Relaxed structures from a DFT study of the reaction O-AlMe2* + H2O2 → O-AlMe(OMe)* + H2O (oxidant's insertion; following O-H* + AlMe3 → O-AlMe2* + CH4; the grafted Al is bonded to one O and one OH of the surface) on α-cristobalite SiO2(101) with 4.9 single silanols per nm²

They can include metastable forms, forms that only their symmetry keeps from distorting, and reference structures, such as a clean host or a free molecule. Many lattices were held, and may come from another functional. Learned potentials proposed many of the starting structures, and made any amorphous part.

A slab (1 Al, 2 C, 23 H, 66 O and 32 Si atoms), relaxed in r2SCAN+rVV10 with the first 40 atoms held:
124
Lattice="12.8567 0 0 -2.0524 12.6918 0 0 0 25" pbc="T T F"
H 7.08 2.814 6
H 3.353 5.987 6
H -0.375 9.16 6
H 8.755 12.333 6
H 1.73 0.184 6.474
H 10.859 3.357 6.474
H 7.132 6.53 6.474
H 3.405 9.703 6.474
O 5.86 1.102 7.332
O 2.133 4.275 7.332
O 11.262 7.448 7.332
O 7.535 10.621 7.332
Si 6.589 2.542 7.355
Si 2.862 5.715 7.355
Si -0.866 8.888 7.355
Si 8.264 12.061 7.355
Si 2.254 0.294 7.843
O 9.266 0.518 7.774
Si 11.383 3.467 7.843
O 5.539 3.691 7.774
Si 7.656 6.64 7.843
O 1.812 6.864 7.774
Si 3.929 9.813 7.843
O 10.942 10.037 7.774
O 0 2.816 7.898
O 9.129 5.989 7.898
O 5.402 9.162 7.898
O 1.675 12.335 7.898
Si 5.232 0.017 8.345
O 2.383 1.84 8.29
Si 1.505 3.19 8.345
O 11.512 5.013 8.29
Si 10.634 6.363 8.345
O 7.785 8.186 8.29
Si 6.907 9.536 8.345
O 4.058 11.358 8.29
O 7.806 2.577 8.414
O 4.078 5.75 8.414
O 0.351 8.923 8.414
O 9.48 12.096 8.414
Si 9.103 1.719 8.848
O 10.41 2.671 8.869
Si 5.381 4.895 8.852
O 6.683 5.85 8.867
Si 1.65 8.066 8.857
O 2.955 9.018 8.867
Si 10.776 11.237 8.851
O -0.776 12.193 8.869
O 5.246 0.633 9.843
O 1.54 3.81 9.836
O 10.669 7.006 9.824
O 6.952 10.178 9.821
O 8.866 1.147 10.337
O 10.542 10.653 10.338
O 5.209 4.334 10.36
O 1.456 7.491 10.356
O 9.254 5.307 11.231
O 5.486 8.502 11.212
Si 4.611 0.373 11.308
O 0.071 2.16 11.263
Si 0.876 3.563 11.28
Si 10.011 6.74 11.266
Si 6.274 9.92 11.255
O 1.745 11.671 11.283
O -0.132 4.777 11.614
O 8.975 7.928 11.615
O 5.253 11.124 11.58
O 3.616 1.605 11.665
Si 9.386 1.325 11.857
Si 5.705 4.551 11.887
Si 1.94 7.703 11.89
Si 11.063 10.835 11.861
O 10.851 0.661 12.004
O -0.331 10.194 12.027
O 7.173 3.932 12.141
O 3.416 7.083 12.113
Si 12.376 1.075 12.327
O 9.544 2.883 12.26
O 5.809 6.113 12.285
O 2.049 9.256 12.293
O -1.676 12.403 12.251
O 5.781 0.377 12.429
O 2.03 3.555 12.418
Si 8.73 4.274 12.373
O 11.17 6.768 12.397
Si 4.954 7.483 12.361
O 7.429 9.922 12.389
Si 1.188 10.628 12.41
O 8.358 0.562 12.837
Si 3.392 2.764 12.765
O 4.653 3.769 12.838
Si -0.365 5.907 12.753
O 0.908 6.894 12.846
Si 8.749 9.064 12.751
O 10.02 10.063 12.836
Si 5.065 12.214 12.77
O 12.548 1.788 13.789
O 8.97 4.959 13.835
O 5.141 8.206 13.815
O 1.326 11.276 13.846
H 9.886 4.943 14.15
O -0.72 5.183 14.172
H 6.047 8.223 14.156
O 8.423 8.355 14.182
H 4.817 10.505 14.172
O 4.946 11.462 14.197
O 3.144 2.127 14.259
H -0.294 4.334 14.343
H 8.737 7.45 14.301
H 12.428 1.199 14.545
H 3.937 1.832 14.731
H 1.981 0.978 14.922
H 5.348 0.683 15.286
O -1.447 12.312 15.293
Al 1.33 11.671 15.524
O 1.883 0.261 15.611
H -1.437 11.606 15.964
C 4.784 0.227 16.11
H -0.175 9.673 16.226
C 0.61 10.279 16.697
H 3.493 12.372 16.678
H 4.425 1.02 16.777
H 1.399 9.566 16.965
H 0.22 10.657 17.65

A slab (1 Al, 2 C, 23 H, 66 O and 32 Si atoms), relaxed in r2SCAN+rVV10 with the first 40 atoms held:
124
Lattice="12.8567 0 0 -2.0524 12.6918 0 0 0 25" pbc="T T F"
H 7.08 2.814 6
H 3.353 5.987 6
H -0.375 9.16 6
H 8.755 12.333 6
H 1.73 0.184 6.474
H 10.859 3.357 6.474
H 7.132 6.53 6.474
H 3.405 9.703 6.474
O 5.86 1.102 7.332
O 2.133 4.275 7.332
O 11.262 7.448 7.332
O 7.535 10.621 7.332
Si 6.589 2.542 7.355
Si 2.862 5.715 7.355
Si -0.866 8.888 7.355
Si 8.264 12.061 7.355
Si 2.254 0.294 7.843
O 9.266 0.518 7.774
Si 11.383 3.467 7.843
O 5.539 3.691 7.774
Si 7.656 6.64 7.843
O 1.812 6.864 7.774
Si 3.929 9.813 7.843
O 10.942 10.037 7.774
O 0 2.816 7.898
O 9.129 5.989 7.898
O 5.402 9.162 7.898
O 1.675 12.335 7.898
Si 5.232 0.017 8.345
O 2.383 1.84 8.29
Si 1.505 3.19 8.345
O 11.512 5.013 8.29
Si 10.634 6.363 8.345
O 7.785 8.186 8.29
Si 6.907 9.536 8.345
O 4.058 11.358 8.29
O 7.806 2.577 8.414
O 4.078 5.75 8.414
O 0.351 8.923 8.414
O 9.48 12.096 8.414
Si 10.773 11.233 8.846
Si 9.111 1.72 8.855
O 10.409 2.681 8.866
Si 5.38 4.895 8.854
O 6.683 5.848 8.868
Si 1.651 8.068 8.858
O 2.956 9.02 8.866
O -0.778 12.19 8.869
O 5.223 0.626 9.849
O 1.511 3.843 9.815
O 10.672 7.022 9.816
O 6.948 10.187 9.816
O 10.513 10.606 10.308
O 8.96 1.154 10.361
O 5.202 4.339 10.366
O 1.465 7.514 10.367
O 9.238 5.346 11.219
O 5.467 8.541 11.219
Si 4.6 0.407 11.328
O 0.09 2.212 11.324
Si 0.862 3.63 11.269
Si 9.994 6.778 11.251
Si 6.267 9.951 11.251
O 1.719 11.715 11.356
O -0.157 4.836 11.599
O 8.95 7.963 11.58
O 5.261 11.172 11.565
O 3.62 1.655 11.681
Si 11.051 10.805 11.82
Si 9.447 1.372 11.895
Si 5.704 4.575 11.891
Si 1.937 7.742 11.904
O -0.347 10.144 11.964
O 7.172 3.961 12.14
O 3.409 7.119 12.142
O -1.646 12.379 12.136
O 10.915 0.762 12.171
O 9.552 2.942 12.267
O 2.069 3.702 12.344
O 5.801 6.141 12.267
O 2.047 9.294 12.316
O 5.788 0.419 12.43
Si 12.488 1.078 12.392
Si 8.724 4.32 12.37
O 11.145 6.82 12.39
Si 4.952 7.514 12.368
O 7.419 9.957 12.386
Si 1.133 10.635 12.43
Si 3.377 2.845 12.744
Si -0.388 5.963 12.743
Si 8.732 9.082 12.736
O 8.376 0.609 12.833
O 10.012 10.068 12.826
Si 5.083 12.266 12.751
O 4.67 3.794 12.869
O 0.892 6.938 12.851
O 8.954 5.023 13.826
O 5.165 8.222 13.824
O 0.062 1.614 13.867
O 1.147 11.249 13.891
H 6.08 8.249 14.143
O 8.382 8.343 14.146
O 3.007 2.245 14.235
H 9.868 4.997 14.151
O -0.764 5.246 14.161
H 4.805 10.558 14.159
O 4.967 11.51 14.182
H 2.04 2.113 14.298
H 8.698 7.436 14.256
H -0.258 4.47 14.425
H 0.355 0.867 14.482
H 3.568 1.171 15.273
O -1.008 12.427 15.366
Al 0.566 11.632 15.47
H 3.634 12.594 15.617
O 3.678 0.42 15.925
H -1.622 12.221 16.075
C 5.048 0.335 16.387
H 5.384 1.338 16.65
H 0.146 9.444 16.727
C 0.774 10.326 16.894
H 1.801 9.953 16.976
H 2.992 12.395 17.273
H 0.501 10.727 17.877

A slab (1 Al, 2 C, 23 H, 66 O and 32 Si atoms), relaxed in r2SCAN+rVV10 with the first 40 atoms held:
124
Lattice="12.8567 0 0 -2.0524 12.6918 0 0 0 25" pbc="T T F"
H 7.08 2.814 6
H 3.353 5.987 6
H -0.375 9.16 6
H 8.755 12.333 6
H 1.73 0.184 6.474
H 10.859 3.357 6.474
H 7.132 6.53 6.474
H 3.405 9.703 6.474
O 5.86 1.102 7.332
O 2.133 4.275 7.332
O 11.262 7.448 7.332
O 7.535 10.621 7.332
Si 6.589 2.542 7.355
Si 2.862 5.715 7.355
Si -0.866 8.888 7.355
Si 8.264 12.061 7.355
Si 2.254 0.294 7.843
O 9.266 0.518 7.774
Si 11.383 3.467 7.843
O 5.539 3.691 7.774
Si 7.656 6.64 7.843
O 1.812 6.864 7.774
Si 3.929 9.813 7.843
O 10.942 10.037 7.774
O 0 2.816 7.898
O 9.129 5.989 7.898
O 5.402 9.162 7.898
O 1.675 12.335 7.898
Si 5.232 0.017 8.345
O 2.383 1.84 8.29
Si 1.505 3.19 8.345
O 11.512 5.013 8.29
Si 10.634 6.363 8.345
O 7.785 8.186 8.29
Si 6.907 9.536 8.345
O 4.058 11.358 8.29
O 7.806 2.577 8.414
O 4.078 5.75 8.414
O 0.351 8.923 8.414
O 9.48 12.096 8.414
Si 10.772 11.234 8.837
Si 9.112 1.72 8.856
O 10.409 2.682 8.865
Si 5.378 4.891 8.862
O 6.682 5.847 8.866
Si 1.651 8.065 8.851
O 2.954 9.021 8.866
O -0.779 12.188 8.871
O 5.226 0.653 9.835
O 1.498 3.869 9.8
O 10.686 7.017 9.819
O 6.939 10.187 9.821
O 1.464 7.48 10.344
O 10.497 10.595 10.296
O 8.999 1.146 10.366
O 5.198 4.329 10.371
O 9.236 5.375 11.24
Si 4.625 0.434 11.324
Si 0.918 3.675 11.282
Si 10.029 6.783 11.266
O 5.567 8.529 11.299
Si 6.323 9.961 11.292
O 1.772 11.722 11.334
O 0.181 2.233 11.37
O -0.131 4.848 11.637
O 9.03 8.006 11.603
O 5.306 11.16 11.646
O 3.622 1.647 11.706
Si -1.743 10.804 11.766
Si 9.486 1.384 11.898
Si 5.711 4.531 11.9
Si 1.994 7.72 11.857
O -0.288 10.135 11.864
O 7.192 3.919 12.1
O 3.46 7.083 12.06
O -1.59 12.38 12.08
O 10.966 0.784 12.195
O 9.596 2.958 12.246
O 2.124 9.282 12.22
O 2.152 3.781 12.304
O 5.838 6.098 12.28
O 5.837 0.449 12.395
Si 12.541 1.072 12.371
Si 8.729 4.315 12.364
O 11.179 6.811 12.405
Si 4.99 7.469 12.387
O 7.525 10.011 12.381
Si 1.195 10.603 12.36
O 8.431 0.621 12.847
Si 3.371 2.825 12.798
Si -0.334 5.992 12.77
O 0.95 6.965 12.845
Si 8.817 9.121 12.756
Si 5.114 12.303 12.788
O 4.702 3.748 12.895
O 10.117 10.111 12.861
O 8.931 4.998 13.833
O 1.175 11.137 13.848
O 0.08 1.462 13.924
O 5.095 8.122 13.873
H 0.969 1.881 14.033
O 2.792 2.272 14.193
H 9.816 4.911 14.214
O -0.668 5.338 14.224
H 5.982 8.227 14.24
O 8.507 8.415 14.186
H 8.787 7.498 14.295
H 4.522 10.798 14.318
O 4.985 11.64 14.26
H 0.483 0.034 14.731
H 0.043 4.914 14.712
H 11.04 11.16 14.733
H 3.094 1.512 14.807
O -1.267 11.856 15.126
Al 0.583 11.508 15.422
O 3.184 0.425 15.83
H 5.143 0.587 16.505
H 0.199 9.2 16.455
C 4.117 0.761 16.847
C 0.668 10.134 16.787
H 4.008 1.819 17.102
H 1.7 9.88 17.052
H 0.163 10.432 17.712
H 3.942 0.169 17.752

A slab (1 Al, 2 C, 23 H, 66 O and 32 Si atoms), relaxed in r2SCAN+rVV10 with the first 40 atoms held:
124
Lattice="12.8567 0 0 -2.0524 12.6918 0 0 0 25" pbc="T T F"
H 7.08 2.814 6
H 3.353 5.987 6
H -0.375 9.16 6
H 8.755 12.333 6
H 1.73 0.184 6.474
H 10.859 3.357 6.474
H 7.132 6.53 6.474
H 3.405 9.703 6.474
O 5.86 1.102 7.332
O 2.133 4.275 7.332
O 11.262 7.448 7.332
O 7.535 10.621 7.332
Si 6.589 2.542 7.355
Si 2.862 5.715 7.355
Si -0.866 8.888 7.355
Si 8.264 12.061 7.355
Si 2.254 0.294 7.843
O 9.266 0.518 7.774
Si 11.383 3.467 7.843
O 5.539 3.691 7.774
Si 7.656 6.64 7.843
O 1.812 6.864 7.774
Si 3.929 9.813 7.843
O 10.942 10.037 7.774
O 0 2.816 7.898
O 9.129 5.989 7.898
O 5.402 9.162 7.898
O 1.675 12.335 7.898
Si 5.232 0.017 8.345
O 2.383 1.84 8.29
Si 1.505 3.19 8.345
O 11.512 5.013 8.29
Si 10.634 6.363 8.345
O 7.785 8.186 8.29
Si 6.907 9.536 8.345
O 4.058 11.358 8.29
O 7.806 2.577 8.414
O 4.078 5.75 8.414
O 0.351 8.923 8.414
O 9.48 12.096 8.414
Si 9.103 1.719 8.848
O 10.41 2.671 8.869
Si 5.381 4.895 8.851
O 6.683 5.85 8.867
Si 1.65 8.066 8.856
O 2.955 9.018 8.866
Si 10.776 11.237 8.851
O -0.776 12.193 8.869
O 5.246 0.63 9.843
O 1.537 3.809 9.836
O 10.672 7.008 9.823
O 6.949 10.18 9.82
O 8.87 1.148 10.338
O 10.539 10.656 10.339
O 5.21 4.333 10.359
O 1.456 7.494 10.357
O 9.258 5.307 11.224
O 5.486 8.507 11.212
Si 4.61 0.377 11.309
O 0.081 2.157 11.277
Si 0.879 3.565 11.284
Si 10.012 6.741 11.264
Si 6.274 9.923 11.256
O 1.74 11.676 11.289
O -0.131 4.777 11.617
O 8.972 7.925 11.61
O 5.255 11.128 11.585
O 3.619 1.612 11.662
Si 9.388 1.328 11.858
Si 5.709 4.554 11.885
Si 1.941 7.707 11.891
Si 11.06 10.831 11.862
O 10.852 0.663 12.011
O -0.333 10.19 12.021
O 7.176 3.935 12.136
O 3.417 7.086 12.113
Si 12.377 1.072 12.337
O 9.548 2.887 12.259
O 5.812 6.117 12.279
O 2.05 9.26 12.295
O -1.678 12.398 12.261
O 5.778 0.378 12.431
O 2.037 3.565 12.416
Si 8.733 4.277 12.369
O 11.17 6.77 12.395
Si 4.955 7.485 12.36
O 7.431 9.924 12.386
Si 1.183 10.629 12.411
Si 8.747 9.059 12.749
O 8.357 0.569 12.837
Si 3.398 2.771 12.765
O 4.66 3.773 12.839
Si -0.364 5.91 12.754
O 0.908 6.899 12.845
O 10.021 10.054 12.837
Si 5.066 12.219 12.773
O 12.549 1.784 13.8
O 8.971 4.967 13.829
O 5.14 8.202 13.815
O 1.306 11.275 13.85
H 9.887 4.95 14.148
O -0.722 5.192 14.175
H 6.046 8.225 14.156
O 8.415 8.345 14.176
H 4.787 10.523 14.186
O 4.952 11.474 14.204
O 3.142 2.134 14.255
H 8.721 7.437 14.29
H -0.282 4.354 14.36
H 12.353 1.216 14.556
H 3.926 1.827 14.734
H 1.905 0.983 14.887
H 5.339 0.644 15.313
O -1.503 12.334 15.365
Al 1.277 11.689 15.523
O 1.84 0.288 15.596
H -1.375 11.538 15.915
C 4.75 0.209 16.13
H -0.295 9.713 16.192
C 0.482 10.318 16.679
H 3.435 12.342 16.718
H 4.394 1.016 16.783
H 1.249 9.594 16.979
H 0.068 10.707 17.618

A slab (1 Al, 2 C, 23 H, 66 O and 32 Si atoms), relaxed in r2SCAN+rVV10 with the first 40 atoms held:
124
Lattice="12.8567 0 0 -2.0524 12.6918 0 0 0 25" pbc="T T F"
H 7.08 2.814 6
H 3.353 5.987 6
H -0.375 9.16 6
H 8.755 12.333 6
H 1.73 0.184 6.474
H 10.859 3.357 6.474
H 7.132 6.53 6.474
H 3.405 9.703 6.474
O 5.86 1.102 7.332
O 2.133 4.275 7.332
O 11.262 7.448 7.332
O 7.535 10.621 7.332
Si 6.589 2.542 7.355
Si 2.862 5.715 7.355
Si -0.866 8.888 7.355
Si 8.264 12.061 7.355
Si 2.254 0.294 7.843
O 9.266 0.518 7.774
Si 11.383 3.467 7.843
O 5.539 3.691 7.774
Si 7.656 6.64 7.843
O 1.812 6.864 7.774
Si 3.929 9.813 7.843
O 10.942 10.037 7.774
O 0 2.816 7.898
O 9.129 5.989 7.898
O 5.402 9.162 7.898
O 1.675 12.335 7.898
Si 5.232 0.017 8.345
O 2.383 1.84 8.29
Si 1.505 3.19 8.345
O 11.512 5.013 8.29
Si 10.634 6.363 8.345
O 7.785 8.186 8.29
Si 6.907 9.536 8.345
O 4.058 11.358 8.29
O 7.806 2.577 8.414
O 4.078 5.75 8.414
O 0.351 8.923 8.414
O 9.48 12.096 8.414
Si 10.773 11.233 8.846
Si 9.111 1.72 8.855
O 10.41 2.68 8.866
Si 5.38 4.895 8.854
O 6.684 5.848 8.868
Si 1.651 8.068 8.858
O 2.956 9.02 8.866
O -0.778 12.19 8.87
O 1.511 3.846 9.815
O 10.672 7.02 9.817
O 6.952 10.185 9.817
O 5.223 0.624 9.851
O 10.512 10.607 10.309
O 8.955 1.156 10.361
O 5.201 4.341 10.367
O 1.466 7.515 10.368
O 9.245 5.337 11.22
O 5.47 8.535 11.217
Si 6.269 9.946 11.25
Si 4.605 0.401 11.332
O 0.099 2.204 11.317
Si 0.864 3.625 11.268
Si 9.997 6.772 11.252
O 1.726 11.708 11.362
O -0.16 4.825 11.607
O 8.95 7.954 11.584
O 5.262 11.165 11.563
O 3.623 1.646 11.69
Si 11.053 10.801 11.82
Si 9.448 1.367 11.894
Si 5.703 4.572 11.893
Si 1.938 7.738 11.905
O -0.345 10.141 11.96
O 7.172 3.958 12.139
O 3.412 7.116 12.142
O -1.645 12.373 12.141
O 10.918 0.758 12.156
O 9.551 2.935 12.277
O 2.071 3.698 12.343
O 5.802 6.137 12.275
O 2.045 9.288 12.325
O 5.795 0.413 12.433
Si 12.489 1.074 12.387
Si 8.724 4.315 12.372
O 11.148 6.816 12.391
Si 4.954 7.511 12.369
O 7.422 9.952 12.385
Si 1.133 10.63 12.434
Si 3.377 2.84 12.748
Si -0.387 5.957 12.746
Si 8.734 9.075 12.737
O 8.384 0.597 12.833
O 10.015 10.06 12.825
Si 5.088 12.256 12.751
O 4.671 3.789 12.87
O 0.896 6.929 12.851
O 8.951 5.022 13.827
O 5.168 8.228 13.821
O 0.053 1.616 13.863
O 1.139 11.245 13.895
H 6.082 8.243 14.144
O 8.384 8.339 14.149
H 4.836 10.538 14.15
O 2.999 2.245 14.239
H 9.864 4.999 14.152
O -0.76 5.248 14.169
O 4.972 11.494 14.179
H 2.031 2.123 14.299
H 8.691 7.43 14.255
H -0.258 4.47 14.429
H 0.339 0.867 14.478
H 3.529 1.158 15.282
O -1.04 12.408 15.352
Al 0.534 11.617 15.468
H 3.556 12.466 15.599
O 3.637 0.409 15.936
H -1.664 12.188 16.047
C 5.02 0.296 16.354
H 5.412 1.301 16.517
H 0.139 9.406 16.7
C 0.733 10.307 16.891
H 1.769 9.967 17.007
H 2.974 12.435 17.291
H 0.414 10.695 17.865

A slab (1 Al, 2 C, 23 H, 66 O and 32 Si atoms), relaxed in r2SCAN+rVV10 with the first 40 atoms held:
124
Lattice="12.8567 0 0 -2.0524 12.6918 0 0 0 25" pbc="T T F"
H 7.08 2.814 6
H 3.353 5.987 6
H -0.375 9.16 6
H 8.755 12.333 6
H 1.73 0.184 6.474
H 10.859 3.357 6.474
H 7.132 6.53 6.474
H 3.405 9.703 6.474
O 5.86 1.102 7.332
O 2.133 4.275 7.332
O 11.262 7.448 7.332
O 7.535 10.621 7.332
Si 6.589 2.542 7.355
Si 2.862 5.715 7.355
Si -0.866 8.888 7.355
Si 8.264 12.061 7.355
Si 2.254 0.294 7.843
O 9.266 0.518 7.774
Si 11.383 3.467 7.843
O 5.539 3.691 7.774
Si 7.656 6.64 7.843
O 1.812 6.864 7.774
Si 3.929 9.813 7.843
O 10.942 10.037 7.774
O 0 2.816 7.898
O 9.129 5.989 7.898
O 5.402 9.162 7.898
O 1.675 12.335 7.898
Si 5.232 0.017 8.345
O 2.383 1.84 8.29
Si 1.505 3.19 8.345
O 11.512 5.013 8.29
Si 10.634 6.363 8.345
O 7.785 8.186 8.29
Si 6.907 9.536 8.345
O 4.058 11.358 8.29
O 7.806 2.577 8.414
O 4.078 5.75 8.414
O 0.351 8.923 8.414
O 9.48 12.096 8.414
Si 10.773 11.233 8.846
Si 9.111 1.72 8.854
O 10.409 2.681 8.865
Si 5.379 4.894 8.855
O 6.683 5.848 8.867
Si 1.65 8.068 8.857
O 2.955 9.02 8.865
O -0.778 12.19 8.869
O 5.226 0.628 9.848
O 1.511 3.842 9.816
O 10.674 7.021 9.816
O 6.945 10.187 9.817
O 10.511 10.604 10.307
O 8.962 1.152 10.36
O 5.2 4.337 10.367
O 1.466 7.511 10.365
O 9.239 5.344 11.216
O 5.473 8.537 11.222
Si 4.602 0.406 11.325
O 0.093 2.211 11.325
Si 0.866 3.628 11.271
Si 9.996 6.776 11.251
Si 6.269 9.949 11.254
O 1.722 11.714 11.347
O -0.153 4.834 11.605
O 8.953 7.961 11.579
O 5.261 11.166 11.576
O 3.621 1.653 11.679
Si 11.054 10.803 11.817
Si 9.451 1.37 11.893
Si 5.704 4.57 11.891
Si 1.94 7.74 11.9
O -0.343 10.142 11.955
O 7.174 3.956 12.133
O 3.412 7.114 12.137
O -1.643 12.376 12.131
O 10.918 0.759 12.171
O 9.557 2.941 12.264
O 2.072 3.698 12.347
O 5.803 6.136 12.267
O 2.052 9.294 12.309
O 5.79 0.418 12.429
Si 12.491 1.075 12.391
Si 8.725 4.317 12.366
O 11.146 6.816 12.391
Si 4.954 7.509 12.369
O 7.426 9.957 12.385
Si 1.136 10.633 12.42
Si 3.38 2.839 12.747
Si -0.385 5.963 12.745
Si 8.737 9.079 12.735
O 8.38 0.609 12.831
O 0.894 6.94 12.849
O 10.018 10.064 12.825
Si 5.085 12.268 12.755
O 4.673 3.788 12.872
O 8.952 5.021 13.823
O 5.162 8.215 13.826
O 0.067 1.606 13.868
O 1.147 11.25 13.88
H 6.075 8.244 14.149
O 8.388 8.34 14.146
O 3.006 2.232 14.235
H 9.864 4.993 14.152
O -0.757 5.253 14.169
H 4.781 10.581 14.183
O 4.971 11.528 14.194
H 2.038 2.105 14.291
H 8.702 7.434 14.255
H -0.244 4.484 14.437
H 0.348 0.852 14.479
H 3.541 1.145 15.293
O -1.042 12.387 15.346
Al 0.535 11.6 15.455
H 3.611 12.676 15.626
O 3.631 0.39 15.942
H -1.671 12.158 16.034
C 4.991 0.291 16.428
H 0.043 9.425 16.697
H 5.282 1.259 16.837
C 0.737 10.259 16.848
H 1.74 9.819 16.862
H 2.937 12.234 17.219
H 0.543 10.651 17.853

A slab (1 Al, 2 C, 23 H, 66 O and 32 Si atoms), relaxed in r2SCAN+rVV10 with the first 40 atoms held:
124
Lattice="12.8567 0 0 -2.0524 12.6918 0 0 0 25" pbc="T T F"
H 7.08 2.814 6
H 3.353 5.987 6
H -0.375 9.16 6
H 8.755 12.333 6
H 1.73 0.184 6.474
H 10.859 3.357 6.474
H 7.132 6.53 6.474
H 3.405 9.703 6.474
O 5.86 1.102 7.332
O 2.133 4.275 7.332
O 11.262 7.448 7.332
O 7.535 10.621 7.332
Si 6.589 2.542 7.355
Si 2.862 5.715 7.355
Si -0.866 8.888 7.355
Si 8.264 12.061 7.355
Si 2.254 0.294 7.843
O 9.266 0.518 7.774
Si 11.383 3.467 7.843
O 5.539 3.691 7.774
Si 7.656 6.64 7.843
O 1.812 6.864 7.774
Si 3.929 9.813 7.843
O 10.942 10.037 7.774
O 0 2.816 7.898
O 9.129 5.989 7.898
O 5.402 9.162 7.898
O 1.675 12.335 7.898
Si 5.232 0.017 8.345
O 2.383 1.84 8.29
Si 1.505 3.19 8.345
O 11.512 5.013 8.29
Si 10.634 6.363 8.345
O 7.785 8.186 8.29
Si 6.907 9.536 8.345
O 4.058 11.358 8.29
O 7.806 2.577 8.414
O 4.078 5.75 8.414
O 0.351 8.923 8.414
O 9.48 12.096 8.414
Si 10.772 11.234 8.837
Si 9.113 1.72 8.856
O 10.409 2.682 8.865
Si 5.378 4.891 8.861
O 6.682 5.847 8.866
Si 1.651 8.065 8.85
O 2.954 9.021 8.866
O -0.779 12.188 8.871
O 5.226 0.653 9.835
O 1.498 3.868 9.801
O 10.686 7.016 9.819
O 6.938 10.187 9.821
O 1.465 7.478 10.343
O 10.497 10.596 10.296
O 9 1.147 10.366
O 5.198 4.328 10.37
O 9.235 5.374 11.239
Si 4.625 0.434 11.323
Si 0.918 3.675 11.282
Si 10.029 6.783 11.266
O 5.566 8.529 11.299
Si 6.322 9.961 11.293
O 1.771 11.723 11.334
O 0.181 2.232 11.372
O -0.131 4.848 11.637
O 9.029 8.005 11.602
O 5.305 11.16 11.647
O 3.622 1.648 11.706
Si -1.743 10.803 11.767
Si 9.486 1.384 11.898
Si 5.711 4.531 11.899
Si 1.994 7.719 11.856
O -0.288 10.135 11.865
O 7.192 3.918 12.099
O 3.46 7.081 12.061
O -1.591 12.379 12.082
O 10.966 0.785 12.197
O 9.597 2.958 12.246
O 2.126 9.281 12.214
O 2.152 3.781 12.304
O 5.839 6.097 12.278
O 5.836 0.45 12.395
Si 12.541 1.072 12.373
Si 8.728 4.314 12.363
O 11.178 6.81 12.406
Si 4.99 7.468 12.387
O 7.524 10.011 12.381
Si 1.196 10.602 12.359
O 8.43 0.622 12.846
Si 3.371 2.826 12.799
Si -0.334 5.992 12.77
O 0.949 6.967 12.844
Si 8.816 9.12 12.755
Si 5.113 12.305 12.788
O 4.702 3.748 12.895
O 10.116 10.109 12.861
O 8.928 4.997 13.833
O 1.179 11.133 13.848
O 0.083 1.46 13.926
O 5.096 8.12 13.874
H 0.971 1.882 14.033
O 2.793 2.272 14.194
H 9.811 4.908 14.216
O -0.665 5.337 14.224
H 5.984 8.227 14.239
O 8.504 8.412 14.184
H 8.786 7.495 14.293
H 4.513 10.807 14.322
O 4.984 11.645 14.262
H 0.49 0.037 14.733
H 0.048 4.915 14.711
H 11.044 11.164 14.742
H 3.098 1.512 14.808
O -1.259 11.86 15.129
Al 0.59 11.508 15.422
O 3.194 0.425 15.827
H 5.171 0.51 16.47
H 0.206 9.205 16.471
C 4.159 0.741 16.821
C 0.684 10.138 16.792
H 4.103 1.809 17.049
H 1.718 9.88 17.044
H 3.97 0.181 17.743
H 0.195 10.443 17.723
